- CdGeO3 perovskite (Pnma): r²SCAN+D3(BJ)-ATM formation energy -1.60 eV per atom
- TiMo2Al (F-43m), (110) surface, 6.6 Å film: HSE work function 4.49 eV
- CsRbS2 (Imm2): HSE formation energy -1.02 eV per atom
- NiCaO3(11-20) surface (R-3c), 5.3 Å slab: r²SCAN ionization energy 5.94 eV
- GaLaOSe2 (Pca21), point defect V(O)⁰, 40-atom supercell, referenced to the pure elements: r²SCAN formation energy 5.89 eV
- tantalum arsenide(10-10) surface (P63/mmc), 14.4 Å slab: r²SCAN+SOC density of states within about 0.2 eV of the Fermi level 0.518 states/eV per atom
- La4Te7 (Cmm2), Se substituting for Te (5-fold site), 1 in 21: r²SCAN substitution energy -0.55 eV
- Ga2Au3Pd3(10-10) surface (P-62m), 12.2 Å slab: r²SCAN mean distance to the nearest neighbour 2.620 Å, distance between the film's outermost nuclei 10.70 Å, shortest distance between two atoms 2.498 Å
- Bi2S2Se(010) surface (Immm), 11.1 Å slab: r²SCAN ionization energy 5.33 eV
- Zn2KCsAs2 (P-3m1): HSE12 calculated band gap 1.32 eV
- Ag2SrGeSi(100) surface (I4mm), 6.6 Å slab: r²SCAN+rVV10 work function 3.90 eV
- Ge9C (Cm), point defect V(Ge)⁰ (site 4 of 5), Ge-rich environment, 30 atoms per supercell: DFT-LDA (remark: doubtful: it includes the strain energy of another functional's geometry) formation energy 2.27 eV
- HgCaBr2 (R-3m): r²SCAN (remark: without LO-TO splitting) highest zone-center phonon 234 cm⁻¹
- Ti10Si7 (P-31m), point defect Al(Si) (12-fold site), site fraction 1/14: r²SCAN+D3(BJ)-ATM density of states within about 0.4 eV of the Fermi level 0.704 states/eV per atom
- Mg3Pd3In (R-3m), Au substituting for Pd, 1 in 12: PET-OMat-S (machine-learned potential) substitution energy 0.43 eV
- Al6As5Sb (Pm), point defect V(Al)⁰ (site 2 of 6), 24-site supercell: r²SCAN+D3(BJ) (remark: doubtful) net spin moment of the cell 0.478 μB, largest spin moment on one atom 0.041 μB
- Ag5Sc4Mg (P4/mmm), point defect V(Ag)⁰ (site 3 of 3), 40-atom supercell, referenced to the pure elements: GGA-PBEsol formation energy 1.52 eV
- Nb3Au2 (I4/mmm), Pt substituting for Au, 1 in 10: GGA-PBEsol density of states within about 0.4 eV of the Fermi level 0.684 states/eV per atom
- Al2InBN4 (P-42m): HSE calculated widest gap near the Fermi level 3.301 eV, calculated gap between filled and empty levels 3.301 eV
- RhIrSr6C6P4N2 (Pm): GGA-PBEsol shear modulus (Hill average) 17.12 GPa, Young's modulus (Hill average) 43.53 GPa, highest zone-centre vibration of the computed cell 1781 cm⁻¹, energy of mixing from Sr3IrC3P2N and Sr3RhC3P2N in the Pm structure -5.739 meV/atom, Poisson's ratio (Hill average) 0.272, longitudinal speed of sound in a polycrystal 3.592 km/s
- C14 TiZn2 (P63/mmc): r²SCAN formation energy -0.29 eV per atom
- magnesium metagermanate (P21/m), 2D form, 2-layer slab: r²SCAN+rVV10 ionization energy 8.32 eV
- CdNaSbS3(001) surface (C2/c), 16.5 Å slab: GGA-PBEsol electron affinity 3.20 eV
- Ti4MgN5 (Immm), point defect N(i)⁰, 50-site supercell: HSE density of states within about 0.4 eV of the Fermi level 0.221 states/eV per atom
- PdTa2 (P4/nmm): PBEsol+DMFT largest lasting moment of a d shell in the paramagnet 0.018 μB, largest instantaneous moment of a d shell 0.805 μB, mass enhancement of the quasiparticles 1.005
- Ti3Ir2Ge3 (P-62m), (10-10) surface, 18.3 Å film: MACE-MPA-0 (machine-learned potential) surface energy 1.97 J/m²
- ditungsten boride (I4/mcm), point defect Al(B), site fraction 1/8: GGA-PBEsol density of states within about 0.4 eV of the Fermi level 0.556 states/eV per atom
- InCu8(110) surface (I4/mmm), 11.0 Å slab: GGA-PBEsol surface energy 1.88 J/m²
- ordered Ga0.5Al0.5P(001) surface (P21/m), 6.4 Å slab: GAM electron affinity 3.12 eV
- niobium tetratelluride (P4/mcc): BEEF-vdW formation energy -0.29 eV per atom
- zinc metasilicate ilmenite, point defect Ga(Zn), site fraction 1/8: r²SCAN (remark: doubtful) largest spin moment on one atom 0.240 μB
- antifluorite magnesium germanide (Fm-3m), point defect Be(Mg), site fraction 1/32: HSE calculated widest gap near the Fermi level 0.502 eV, calculated gap between filled and empty levels 0.502 eV; vs observed: undoped Mg2Ge (Fm-3m): band gap = 0.55 eV (polycrystal, thermal gap, extrapolated to 0 K)